Relaxed structures from a DFT study of interstitial O near the interface of SiO2 on Si0.5Ge0.5(001) strained to Si

They can include metastable forms and reference structures, such as a clean host or a free molecule. Learned potentials proposed many of the starting structures, and made any amorphous part.

A periodic cell (Ge44H6O70Si89, charge -2), relaxed in HSE06:
209
Lattice="10.8886 0 0 0 10.8886 0 0.5626 0.159 30.5215" pbc="T T T"
O 2.955 8.098 0.058
Si 2.125 6.665 0.206
O 8.384 2.658 0.305
Si 4.075 4.518 0.321
Si 3.941 9.273 0.629
Si 1.371 1.204 0.748
Si 7.231 1.584 0.821
Si 7.549 7.347 0.815
Si 9.205 9.093 0.828
Si 9.432 3.798 0.857
Ge 0.288 8.07 1.812
Ge 5.573 2.939 1.895
Ge 5.641 8.214 1.966
Si 2.81 5.423 2.098
Si 8.31 5.482 2.059
Si 2.804 10.796 2.056
Si 8.265 10.826 2.121
Ge 0.13 2.64 2.167
Ge 4.255 1.403 3.302
Si 6.972 4.091 3.436
Ge 4.24 6.803 3.41
Ge 9.761 6.83 3.396
Si 1.433 9.464 3.415
Si 1.521 4.05 3.484
Si 6.894 9.547 3.505
Ge 9.623 1.27 3.554
Si 2.908 2.712 4.803
Si 8.317 2.772 4.845
Si 2.868 8.202 4.783
Si 8.325 8.171 4.791
Ge 0.137 5.4 4.874
Ge 5.593 5.407 4.853
Ge 0.154 10.793 4.914
Ge 5.515 10.899 4.858
Ge 1.548 1.358 6.235
Ge 6.969 1.381 6.233
Si 4.194 4.072 6.237
Ge 1.574 6.798 6.223
Ge 6.995 6.812 6.236
Si 4.154 9.526 6.239
Si 9.644 4.064 6.276
Si 9.61 9.485 6.266
Ge 5.596 2.767 7.649
Si 2.872 5.405 7.649
Si 8.302 5.402 7.645
Ge 0.152 8.167 7.634
Ge 5.58 8.208 7.629
Si 8.287 10.857 7.641
Ge 0.162 2.74 7.662
Si 2.838 10.85 7.651
Ge 4.186 1.364 9.018
Ge 9.656 6.77 9.037
Ge 9.632 1.346 9.06
Si 1.547 4.072 9.058
Si 6.982 4.087 9.068
Ge 4.206 6.805 9.057
Si 1.509 9.517 9.053
Si 6.95 9.542 9.052
Si 2.89 2.746 10.448
Si 8.302 8.17 10.394
Ge 5.553 10.889 10.446
Si 8.306 2.75 10.473
Ge 5.601 5.415 10.472
Ge 11.038 5.381 10.455
Si 2.855 8.203 10.453
Ge 11.021 10.839 10.473
Ge 1.563 1.352 11.848
Ge 1.543 6.777 11.85
Si 9.593 9.482 11.815
Ge 6.915 1.399 11.876
Si 4.219 4.073 11.868
Si 9.661 4.067 11.879
Ge 7.008 6.813 11.864
Si 4.165 9.573 11.851
Ge 10.957 8.12 13.206
Ge 5.584 8.246 13.189
Si 8.221 10.801 13.174
Ge 11.071 2.729 13.253
Si 2.913 5.411 13.255
Si 8.341 5.414 13.28
Si 2.864 10.886 13.319
Ge 5.559 2.794 13.369
Ge 9.61 1.25 14.495
Si 1.591 4.074 14.643
Ge 4.268 6.854 14.618
Si 1.457 9.446 14.553
Si 7.018 4.149 14.734
Si 6.909 9.538 14.663
Ge 4.168 1.395 14.819
Ge 9.637 6.781 14.753
Si 8.373 2.659 15.95
Si 10.933 10.721 15.854
Si 2.8 8.168 15.962
Ge 11.13 5.387 16.075
Ge 5.819 5.715 16.111
Si 8.253 8.233 16.072
Si 3.016 2.996 16.207
Ge 5.617 10.886 16.17
O 1.076 0.865 16.597
Si 10.079 3.609 17.222
Si 4.231 4.601 17.339
Si 9.43 9.749 17.345
Si 7.32 1.166 17.403
Si 1.832 6.575 17.381
Si 3.979 9.598 17.351
Si 0.802 2.009 17.706
O 2.294 2.656 17.697
Ge 6.941 7.182 17.773
O 3.07 5.633 17.899
O 8.415 10.93 17.898
H 3.071 10.547 18.05
O 5.023 3.969 18.616
H 9.657 4.001 18.578
O 6.819 2.015 18.707
O 1.111 7.201 18.701
O 9.998 8.952 18.666
Si 5.333 8.552 18.884
O 11.217 1.247 19.051
Si 6.331 3.407 19.365
O 7.555 4.479 19.405
Si 10.645 7.674 19.429
O 9.603 6.421 19.473
Si 8.021 6.029 19.647
O 5.93 9.849 19.719
O 4.753 7.538 20.044
Si 10.945 1.265 20.635
O 5.861 3.113 20.865
O 11.066 8.166 20.909
O 9.359 1.206 21.007
O 0.698 2.627 21.181
O 7.753 6.316 21.232
Si 5.657 10.412 21.215
O 0.728 10.801 21.232
O 4.671 0.797 21.28
O 3.282 2.978 21.519
Si 4.74 2.35 21.733
Si 4.578 7.68 21.651
O 7.069 10.887 21.803
O 1.619 4.985 21.909
Si 10.965 9.46 21.871
O 3.056 7.288 22.011
O 4.952 9.21 22.05
Si 8.614 0.263 22.109
Si 1.811 3.369 22.078
O 9.386 9.732 22.118
O 5.545 6.688 22.463
Si 7.04 6.122 22.681
Si 2.34 6.097 22.841
O 7.002 4.568 23.149
O 5.251 2.524 23.254
O 0.829 9.189 23.259
O 8.725 0.96 23.544
O 1.551 2.843 23.573
O 3.48 5.281 23.633
O 7.746 6.998 23.837
O 1.321 6.72 23.915
Si 6.224 3.504 24.108
H 1.963 3.264 24.335
Si 0.685 8.106 24.452
O 10.026 7.849 24.732
O 7.228 2.564 24.944
Si 8.103 1.202 25.011
O 5.33 4.347 25.148
Si 3.922 5.122 25.174
Si 8.614 7.253 25.186
O 7.199 10.805 25.431
O 2.729 4.218 25.794
O 4.073 6.572 25.839
O 1.408 8.644 25.763
O 8.82 5.823 25.917
O 9.357 1.421 25.991
O 7.953 8.369 26.159
O 5.442 8.844 26.211
Si 6.884 9.563 26.446
H 2.851 10.602 26.413
O 0.828 2.592 26.624
Si 4.582 7.657 26.939
Si 2.163 9.431 26.968
Si 10.211 2.204 27.119
Si 2.06 3.528 27.108
O 9.446 3.613 27.389
Si 9.05 5.191 27.402
O 3.271 8.383 27.555
O 3.207 2.626 27.776
O 5.381 4.17 27.874
O 6.919 10.191 27.935
O 5.516 6.855 27.981
O 1.559 4.692 28.068
O 10.237 6.051 28.092
O 1.078 9.926 28.052
O 7.68 5.379 28.192
O 10.36 1.156 28.343
O 5.432 1.479 28.279
Si 4.633 2.869 28.511
Si 6.12 5.457 28.572
Si 6.193 0.26 29.041
Si 0.575 5.536 29.031
Si 11.032 10.755 29.096
O 1.343 6.758 29.73
O 9.939 9.764 29.75
O 3.604 5.678 29.916
H 7.826 7.273 29.902
O 5.132 10.243 29.86
O 7.291 0.924 30
O 4.432 3.215 30.062
O 10.83 4.514 30.096
O 6.041 5.314 30.177
O 1.013 0.382 30.337
H 2.608 2.252 30.33

A periodic cell (Ge44H6O70Si89, charge +1, net moment 1 μB), relaxed in HSE06:
209
Lattice="10.8886 0 0 0 10.8886 0 0.5626 0.159 30.5215" pbc="T T T"
O 2.78 8.311 0.019
O 8.43 2.722 0.245
Si 1.51 7.318 0.299
Si 3.909 9.375 0.578
Si 1.324 1.258 0.69
Si 7.35 1.572 0.721
Si 4.51 4.061 0.661
Si 9.119 9.144 0.734
Si 9.46 3.879 0.817
Si 7.497 7.365 0.761
O 2.043 5.899 0.853
Ge 5.585 8.231 1.905
Ge 0.116 8.295 1.931
Si 2.815 0.015 2.004
Si 2.96 5.194 2.01
Si 8.304 5.525 2.028
Ge 0.124 2.681 2.138
Ge 5.821 2.754 2.082
Si 8.284 10.843 2.099
Ge 4.227 6.766 3.32
Ge 4.252 1.381 3.358
Ge 9.758 6.8 3.405
Si 6.878 9.549 3.442
Si 1.504 9.561 3.408
Ge 9.638 1.299 3.518
Si 1.567 4.003 3.473
Si 7.047 4.172 3.5
Si 2.881 8.177 4.742
Si 2.924 2.71 4.849
Si 8.325 8.195 4.768
Si 8.348 2.772 4.869
Ge 0.199 5.394 4.852
Ge 5.574 5.444 4.854
Ge 0.154 10.821 4.905
Ge 5.553 10.88 4.87
Ge 1.563 1.342 6.248
Ge 6.981 1.388 6.238
Si 4.214 4.085 6.246
Ge 1.586 6.813 6.214
Ge 7.008 6.827 6.219
Si 4.168 9.503 6.212
Si 9.618 9.496 6.246
Si 9.692 4.071 6.26
Si 8.325 5.407 7.63
Ge 0.157 8.173 7.631
Ge 5.593 8.208 7.635
Si 8.305 10.864 7.647
Ge 0.181 2.738 7.676
Ge 5.606 2.77 7.664
Si 2.886 5.421 7.657
Si 2.86 10.825 7.655
Ge 4.196 1.357 9.014
Ge 9.666 6.773 9.03
Si 6.962 9.548 9.047
Ge 9.648 1.348 9.065
Si 1.566 4.079 9.057
Si 7.004 4.092 9.057
Ge 4.221 6.808 9.062
Si 1.52 9.51 9.052
Si 8.308 8.169 10.401
Si 2.902 2.743 10.458
Si 8.316 2.752 10.483
Ge 5.622 5.415 10.48
Ge 11.05 5.386 10.462
Si 2.862 8.198 10.469
Ge 11.039 10.838 10.483
Ge 5.567 10.891 10.457
Si 9.606 9.479 11.816
Ge 1.574 1.352 11.853
Ge 6.924 1.404 11.883
Si 4.235 4.071 11.867
Si 9.672 4.069 11.88
Ge 1.552 6.773 11.862
Ge 7.019 6.814 11.871
Si 4.175 9.573 11.853
Ge 10.962 8.115 13.223
Ge 5.588 8.242 13.205
Si 8.232 10.798 13.179
Ge 11.077 2.724 13.267
Si 2.926 5.404 13.268
Si 8.353 5.413 13.294
Si 2.875 10.885 13.332
Ge 5.568 2.795 13.385
Ge 9.614 1.247 14.502
Ge 4.274 6.847 14.631
Si 1.468 9.445 14.56
Si 1.599 4.067 14.651
Si 7.028 4.151 14.746
Si 6.921 9.536 14.668
Ge 4.177 1.393 14.826
Ge 9.642 6.776 14.771
Si 10.938 10.718 15.868
Si 8.384 2.656 15.962
Si 2.807 8.165 15.971
Ge 11.137 5.376 16.088
Ge 5.825 5.713 16.128
Si 8.252 8.228 16.088
Si 3.02 2.989 16.225
Ge 5.627 10.883 16.175
O 1.074 0.876 16.592
Si 10.086 3.602 17.243
Si 7.325 1.164 17.417
Si 4.236 4.594 17.357
Si 1.835 6.573 17.395
Si 3.982 9.606 17.351
Si 9.436 9.742 17.363
Si 0.807 1.994 17.735
O 2.298 2.647 17.704
Ge 6.937 7.181 17.791
O 3.074 5.63 17.895
O 8.42 10.926 17.895
H 3.064 10.566 18.021
O 5.025 3.962 18.625
H 9.643 4.013 18.585
O 6.816 2.01 18.708
O 1.108 7.196 18.704
O 10.002 8.941 18.672
Si 5.321 8.56 18.899
O 11.234 1.218 19.068
Si 6.328 3.396 19.386
O 7.55 4.47 19.41
Si 10.64 7.659 19.441
O 9.599 6.406 19.456
Si 8.023 6.015 19.656
O 5.92 9.848 19.733
O 4.706 7.543 20.028
Si 10.939 1.231 20.656
O 5.855 3.093 20.879
O 11.048 8.136 20.924
O 9.346 1.171 20.994
O 0.685 2.592 21.21
O 7.752 6.319 21.233
Si 5.638 10.402 21.237
O 4.652 0.785 21.305
O 0.709 10.764 21.262
O 3.272 2.97 21.529
Si 4.542 7.667 21.641
Si 4.726 2.34 21.751
O 7.045 10.882 21.833
Si 10.93 9.427 21.89
O 1.6 4.952 21.951
O 3.028 7.261 22.017
Si 8.599 0.243 22.106
Si 1.8 3.335 22.101
O 4.931 9.189 22.054
O 9.35 9.702 22.12
O 5.512 6.655 22.424
Si 7.009 6.119 22.665
Si 2.337 6.067 22.86
O 6.99 4.571 23.149
O 5.234 2.53 23.274
O 0.754 9.135 23.297
O 8.745 0.952 23.539
O 1.56 2.797 23.601
O 3.488 5.258 23.655
O 7.674 7.015 23.834
O 1.353 6.686 23.969
Si 6.222 3.507 24.109
H 1.997 3.217 24.345
Si 0.638 8.039 24.473
O 10.004 7.675 24.766
O 7.239 2.573 24.941
Si 8.113 1.214 24.991
O 5.35 4.345 25.185
Si 3.943 5.124 25.187
Si 8.539 7.215 25.184
O 7.204 10.82 25.426
O 1.302 8.616 25.808
O 2.766 4.233 25.865
O 4.093 6.578 25.856
O 9.357 1.439 25.999
O 8.586 5.785 25.96
O 7.955 8.379 26.159
O 5.45 8.853 26.244
H 2.789 10.608 26.293
Si 6.896 9.576 26.421
O 0.75 2.757 26.706
Si 4.548 7.69 26.938
Si 2.122 9.457 26.91
Si 10.148 2.258 27.134
Si 2.028 3.629 27.165
Si 8.894 5.177 27.426
O 9.294 3.604 27.461
O 3.241 8.437 27.53
O 3.094 2.678 27.924
O 5.245 4.207 27.948
O 6.943 10.213 27.921
O 10.124 6.048 28.034
O 1.105 10.007 28.049
O 1.611 4.859 28.119
O 5.378 6.883 28.087
O 5.393 1.495 28.209
O 7.57 5.372 28.327
O 10.344 1.218 28.371
Si 4.576 2.85 28.536
Si 5.996 5.484 28.624
Si 6.195 0.301 28.967
Si 11.399 5.688 28.956
Si 11.023 10.802 29.06
O 1.196 7.053 29.508
O 9.919 9.783 29.687
O 5.148 10.304 29.833
O 7.28 1.013 29.928
H 7.803 7.231 29.857
O 4.514 3.081 30.141
O 10.857 4.726 30.133
H 2.5 2.301 30.229
O 5.772 5.375 30.237
O 0.954 0.367 30.379

A periodic cell (Ge88H12O139Si178), relaxed in HSE06:
417
Lattice="10.8886 10.8886 0 -10.8886 10.8886 0 0.5626 0.159 30.5215" pbc="T T T"
O 2.779 8.306 0.024
O -8.028 8.161 0.149
O -2.474 2.726 0.259
Si 1.516 7.306 0.315
O -2.506 13.55 0.259
Si -6.955 9.319 0.634
Si 3.91 9.368 0.595
Si 4.396 15.046 0.633
Si 1.693 17.972 0.596
Si -1.761 9.121 0.749
Si -9.555 12.117 0.702
Si 1.316 12.131 0.711
Si 7.322 12.478 0.747
Si -6.366 14.941 0.681
Si -1.428 3.871 0.834
O 2.061 5.879 0.833
Si -3.382 7.345 0.78
Si -3.574 12.398 0.761
Si -1.447 14.67 0.848
Si -3.391 18.237 0.778
Si -1.749 20.004 0.75
Ge -5.269 8.223 1.945
Ge 5.585 8.224 1.914
Ge 0.121 8.275 1.948
Si 2.807 16.292 1.882
Si 2.97 5.194 2.016
Si -2.58 5.514 2.046
Si -8.079 10.867 2.018
Si 2.816 10.899 2.013
Ge 5.733 13.698 2.04
Si -2.577 16.382 2.014
Ge 0.131 19.118 1.968
Ge 0.132 2.669 2.132
Si -2.595 10.811 2.126
Si 8.285 10.842 2.106
Ge -5.091 13.605 2.1
Ge 0.108 13.525 2.179
Ge -6.681 6.77 3.319
Ge 4.223 6.767 3.336
Ge -1.133 6.794 3.428
Si -9.399 9.544 3.434
Si 1.504 9.554 3.418
Si 6.866 9.559 3.446
Ge -6.658 12.247 3.383
Ge 4.231 12.295 3.361
Si 1.539 14.971 3.394
Ge -1.175 17.681 3.437
Si 1.573 3.995 3.471
Si -3.875 4.164 3.487
Si -3.995 9.536 3.482
Ge 9.638 12.188 3.528
Si -3.848 15.036 3.494
Ge -1.26 12.156 3.566
Si -8.014 8.174 4.757
Si -2.557 8.185 4.796
Si 2.875 8.176 4.753
Si 2.891 13.661 4.796
Ge -5.314 16.317 4.846
Ge 5.558 16.331 4.842
Si -2.598 19.088 4.78
Si -2.562 2.769 4.854
Ge 0.204 5.382 4.851
Ge 0.161 10.804 4.924
Ge -5.336 10.873 4.882
Ge 5.541 10.9 4.858
Si -7.979 13.589 4.86
Si -2.554 13.649 4.879
Ge 0.18 16.282 4.852
Ge 0.144 21.71 4.91
Ge -3.896 6.817 6.226
Ge 1.583 6.803 6.225
Si -6.725 9.501 6.226
Si 4.16 9.519 6.209
Ge 1.56 12.264 6.227
Ge 6.972 12.276 6.244
Si -6.681 14.969 6.249
Si 4.194 14.982 6.24
Ge -3.901 17.709 6.232
Ge 1.573 17.694 6.223
Si -1.213 4.069 6.252
Si -1.266 9.489 6.272
Ge -9.337 12.223 6.266
Ge -3.917 12.269 6.258
Si -1.21 14.957 6.264
Si -1.285 20.385 6.25
Si -2.571 5.4 7.626
Ge -5.303 8.204 7.635
Ge 0.152 8.162 7.637
Ge 5.575 8.214 7.626
Si 2.854 10.851 7.633
Si 8.297 10.864 7.647
Ge 5.588 13.661 7.646
Si -2.57 16.295 7.628
Ge 0.14 19.061 7.624
Ge 0.16 2.737 7.666
Si 2.886 5.416 7.658
Si -8.033 10.823 7.658
Si -2.583 10.86 7.655
Ge 0.168 13.627 7.668
Ge -5.295 13.655 7.663
Si 2.878 16.311 7.658
Ge -1.233 6.768 9.037
Si 1.519 9.519 9.037
Si 6.952 9.543 9.046
Ge -6.701 12.245 9.024
Ge 4.19 12.252 9.017
Ge -1.232 17.663 9.035
Si 1.51 20.392 9.049
Si 1.554 4.072 9.052
Ge 4.212 6.815 9.067
Si -3.932 9.541 9.052
Ge -1.247 12.242 9.073
Ge 9.636 12.24 9.071
Si -3.891 14.978 9.055
Si 1.555 14.963 9.056
Si 6.992 14.974 9.051
Ge 4.213 17.699 9.071
Si -2.588 8.166 10.401
Si 8.298 8.17 10.398
Ge 5.564 10.893 10.446
Ge 0.158 5.382 10.453
Si 2.851 8.209 10.458
Ge 0.15 10.837 10.468
Ge -5.323 10.891 10.45
Si -8.001 13.629 10.452
Si -2.582 13.644 10.48
Si 2.891 13.631 10.452
Si 8.301 13.641 10.479
Ge -5.269 16.306 10.466
Ge 0.157 16.275 10.452
Ge 5.619 16.301 10.468
Si 2.849 19.087 10.466
Ge 0.145 21.725 10.47
Si -1.285 9.483 11.809
Si 9.6 9.483 11.811
Si -6.723 9.577 11.848
Si 4.168 9.579 11.847
Si -1.226 4.071 11.875
Si 4.228 4.075 11.855
Ge -3.877 6.807 11.873
Ge 1.546 6.775 11.857
Ge -9.323 12.235 11.853
Ge 1.569 12.235 11.851
Ge -3.968 12.289 11.885
Ge 6.918 12.287 11.887
Si -1.223 14.963 11.876
Si 4.229 14.961 11.86
Ge -3.876 17.698 11.872
Ge 1.545 17.657 11.865
Ge 0.177 2.721 13.25
Ge 0.068 8.12 13.212
Ge -5.314 8.241 13.19
Ge 5.577 8.243 13.189
Si -2.654 10.801 13.175
Si 8.232 10.799 13.179
Ge 0.179 13.611 13.248
Ge 0.066 19.007 13.214
Si -2.54 5.412 13.289
Si 2.924 5.405 13.257
Si -8.018 10.885 13.325
Si 2.872 10.886 13.325
Si -2.54 16.302 13.289
Si 2.922 16.288 13.263
Ge -5.333 13.686 13.372
Ge 5.555 13.682 13.377
Ge -1.273 12.137 14.503
Ge 9.614 12.137 14.506
Si 1.594 4.062 14.636
Ge 4.266 6.853 14.625
Si 1.464 9.447 14.553
Si 1.593 14.944 14.642
Ge 4.263 17.741 14.626
Si 1.463 20.335 14.554
Si -3.976 9.535 14.652
Si 6.912 9.531 14.657
Si -3.867 15.035 14.735
Si 7.021 15.033 14.735
Ge -1.249 6.781 14.761
Ge -6.721 12.286 14.824
Ge 4.167 12.283 14.83
Ge -1.25 17.668 14.766
Si 0.054 10.722 15.864
Si 0.053 21.609 15.866
Si 2.802 8.17 15.969
Si -2.512 13.545 15.954
Si 8.374 13.545 15.957
Si 2.8 19.058 15.972
Ge 0.251 5.377 16.069
Ge -5.07 5.713 16.114
Ge 5.824 5.716 16.117
Si -2.641 8.235 16.075
Si 8.246 8.231 16.082
Ge 0.249 16.261 16.072
Si 3.012 2.995 16.216
Ge -5.263 10.881 16.163
Ge 5.624 10.876 16.169
Si 3.007 13.876 16.224
O 1.082 0.874 16.595
O 1.08 11.765 16.596
Si -0.806 3.608 17.225
Si -0.808 14.493 17.233
Si 4.233 4.603 17.347
Si 4.229 15.487 17.349
Si 1.831 6.574 17.381
Si -6.904 9.609 17.352
Si 3.984 9.602 17.357
Si -1.458 9.749 17.352
Si 9.431 9.747 17.355
Si -3.57 12.055 17.406
Si 7.317 12.051 17.408
Si 1.828 17.46 17.383
Si 0.804 2.007 17.718
O 2.294 2.659 17.704
Si 0.8 12.888 17.729
O 2.29 13.542 17.714
Ge -3.954 7.182 17.774
Ge 6.938 7.179 17.79
O 3.072 5.636 17.896
O -2.47 10.934 17.895
O 8.42 10.933 17.898
O 3.069 16.522 17.897
H -7.813 10.57 18.03
H 3.073 10.564 18.034
H -1.234 4.015 18.574
O -5.869 14.859 18.623
H -1.251 14.905 18.576
O 5.016 14.854 18.623
O 1.105 7.2 18.694
O -0.895 8.947 18.667
O -4.075 12.905 18.703
O 6.807 12.897 18.705
O 1.098 18.081 18.695
O -0.897 19.832 18.671
Si -5.559 8.559 18.892
Si 5.327 8.553 18.901
O 0.334 1.245 19.061
O 0.334 12.109 19.066
O -3.339 4.471 19.398
Si -0.251 7.664 19.426
Si -4.568 14.288 19.38
Si 6.325 14.289 19.371
O -3.346 15.362 19.435
Si -0.253 18.552 19.433
O -1.29 6.409 19.453
O -1.295 17.3 19.479
Si -2.87 6.019 19.636
O -4.955 9.844 19.737
O 5.925 9.846 19.737
Si -2.873 16.91 19.669
O -6.16 7.541 20.034
O 4.738 7.537 20.052
Si 0.041 1.249 20.643
Si 0.048 12.125 20.651
O 0.159 8.139 20.914
O -5.05 13.976 20.872
O 5.86 13.997 20.873
O 0.168 19.037 20.914
O -1.541 12.075 21.013
O 9.34 12.069 20.996
O 0.667 2.609 21.215
O -3.136 6.315 21.221
Si -5.244 10.401 21.235
Si 5.642 10.408 21.233
O -10.178 10.784 21.243
O 0.691 13.486 21.199
O 0.704 10.769 21.263
O -6.244 11.663 21.3
O 4.662 11.685 21.297
O -3.136 17.21 21.256
O -7.632 13.845 21.53
O 3.278 13.869 21.529
Si -6.326 7.666 21.643
Si 4.562 7.678 21.659
Si -6.173 13.219 21.741
Si 4.735 13.239 21.741
O -3.846 10.902 21.84
O 7.05 10.877 21.839
O 1.607 4.961 21.946
Si 0.035 9.427 21.88
O 1.599 15.851 21.933
Si 0.057 20.331 21.873
O 3.046 7.266 22.026
O 3.044 18.154 22.012
Si 1.791 3.342 22.1
O -5.939 9.187 22.062
O 4.926 9.208 22.062
O -1.546 9.702 22.108
O 9.367 9.712 22.125
Si -2.29 11.136 22.114
Si 8.603 11.136 22.109
Si 1.802 14.234 22.088
O -5.363 6.654 22.439
O 5.535 6.693 22.477
Si -3.863 6.115 22.657
Si -3.866 17.005 22.692
Si 2.337 16.964 22.844
Si 2.345 6.072 22.859
O -3.877 4.566 23.146
O -3.915 15.449 23.151
O 0.741 9.135 23.292
O -5.669 13.408 23.268
O 5.244 13.424 23.267
O 0.795 20.05 23.27
O 8.743 11.843 23.544
O 1.546 2.815 23.602
O -2.136 11.82 23.56
O 1.553 13.704 23.588
O 3.48 16.143 23.639
O 3.49 5.256 23.656
O -3.178 7.005 23.822
O 1.348 17.589 23.948
O -3.176 17.851 23.888
O 1.352 6.69 23.962
Si -4.683 14.381 24.106
Si 6.232 14.397 24.104
H 1.978 3.238 24.348
H 1.998 14.119 24.331
Si 0.648 8.046 24.475
Si 0.668 18.962 24.45
O -0.866 18.645 24.746
O -0.869 7.685 24.804
O -3.662 13.447 24.932
O 7.238 13.459 24.946
Si -2.784 12.094 25.003
Si 8.116 12.101 24.998
Si 3.94 5.118 25.189
Si -2.339 7.207 25.188
O -5.552 15.212 25.188
O 5.356 15.248 25.166
Si 3.937 16.005 25.169
Si -2.294 18.119 25.215
O -3.693 10.812 25.438
O 7.209 10.817 25.436
O 1.343 8.628 25.792
O 2.769 15.09 25.831
O 4.061 17.459 25.843
O 1.35 19.532 25.778
O 2.751 4.242 25.865
O 4.108 6.57 25.857
O -2.29 5.774 25.959
O -1.557 12.339 26.024
O 9.365 12.328 25.998
O -2.141 16.724 26.035
O -2.952 8.363 26.154
O 7.979 8.386 26.178
O -5.46 8.846 26.21
O 5.469 8.835 26.261
H 2.827 10.6 26.341
Si -4.011 9.56 26.422
Si 6.908 9.574 26.439
H -8.073 10.624 26.351
O 0.764 2.741 26.723
O 0.773 13.577 26.666
Si -6.349 7.68 26.918
Si 2.145 9.443 26.93
Si -8.752 9.458 26.926
Si 4.569 7.667 26.951
Si -0.73 2.244 27.145
Si -0.72 13.133 27.145
Si 2.049 14.451 27.126
Si 2.036 3.627 27.176
Si -1.98 5.168 27.427
O -1.58 3.594 27.462
O -7.648 8.419 27.54
O 3.257 8.409 27.541
O -1.512 14.512 27.488
Si -1.898 16.091 27.504
O -3.979 10.175 27.927
O 6.949 10.214 27.933
O 3.13 13.505 27.861
O -7.766 13.577 27.913
O 5.255 15.09 27.923
O -0.751 6.042 28.026
O -5.485 6.875 28.036
O -5.57 15.055 27.958
O 1.616 4.851 28.132
O 5.403 6.845 28.085
O 1.106 9.977 28.054
O 1.635 15.66 28.099
O 1.09 20.861 28.05
O -5.511 12.343 28.247
O 5.422 12.394 28.248
O -0.682 16.927 28.205
O -3.308 5.358 28.321
O -3.267 16.269 28.337
O -0.528 12.085 28.372
O 10.344 12.079 28.369
Si 4.58 13.741 28.528
Si -6.292 13.725 28.552
Si -4.845 16.346 28.638
Si 6.004 16.369 28.599
Si 0.513 5.682 28.97
Si -4.727 11.131 28.998
Si 6.206 11.181 28.995
Si 0.142 10.778 29.073
Si 11.021 10.776 29.072
Si 0.599 16.424 29.067
O 1.195 7.047 29.519
O -0.968 9.766 29.696
O 9.923 9.752 29.695
O -5.781 10.227 29.834
O 5.148 10.293 29.838
O 1.43 17.605 29.792
H -3.097 7.227 29.877
O 7.298 11.879 29.949
H -3.097 18.141 29.868
O -3.643 11.82 29.972
O -0.047 4.715 30.13
O -6.383 13.98 30.148
O 4.437 14.041 30.114
O 0.027 15.373 30.138
H 2.519 2.256 30.231
H 2.47 13.184 30.243
O -5.078 16.238 30.246
O 5.75 16.296 30.203
O -9.932 11.238 30.378
O 0.965 11.231 30.382
